First-principles data

With HSE06+D3, we obtain for CdITe (space group C2/m) a calculated Eg (direct) of 1.99 eV, a calculated band gap with SOC of 1.71 eV, a calculated density of 5.82 g/cm3 and an energy relative to competing phases of 40 meV atom⁻¹.

With DFT (r2SCAN), we obtain for CoSb2-type IrN2(101) surface a surface formation energy of 2.13 J/m^2.

Calculations on B2 OsZr(211) surface with DFT (LDA) yield a work function of 3.81 eV.

Calculations on the S_i defect in ORhSc3 (space group Cmcm) with DFT (r2SCAN) (remark: with one O atom pushed out of its site, with the framework broken) yield a binding energy Eb of one inserted S atom of 2.11 eV.

Calculations on CClLaN2 (space group P21/m) with r²SCAN+rVV10 yield a shear elastic modulus of 41 GPa and a Young modulus of 106 GPa.

With DFT (r2SCAN), we obtain for LiPt7(331) surface (space group Fm-3m) a surface formation energy of 1.95 J/m^2.

Calculations on quartz-type GaO4P with r²SCAN+rVV10 yield a calculated density of 3.67 g/cm3, an energy relative to competing phases of -47 meV atom⁻¹ and a cohesive energy per atom of 5.31 eV per atom. Experiment gives it a density of 3.567 g/cm³ (trigonal).

Calculations on Cd15Se16Sn (space group Im-3m) with B3LYP yield an average volume per atom of 24.5 Å³/atom.